Calculated properties

Compound	System	Functional	Remark	Log10 of the rate constant of the reaction from the adsorbed state in s⁻¹ (250 °C)
methylated amorphous SiO2 with 2.8 Si-CH3/nm² and 1.4 OH/nm² (model of SiOCH)	reaction MeSO3H → O3SMe* + H* (by O-H scission, opening one of the surface's Si-O bonds; MeSO3H = methanesulfonic acid), 10 Pa gas pressure, 1.45 nm² cell	transition-state theory on HSE06-D3(BJ)//r2SCAN+rVV10	r2SCAN+rVV10 missed its lab check on sticking probabilities; one patch of a glass that a learned potential made; the slab may have a lower form; with estimated vibrations	-2.7